Ti3MoGa2 [Cmmm] | DFT (r2SCAN) | heat of formation: -0.49 eV atom⁻¹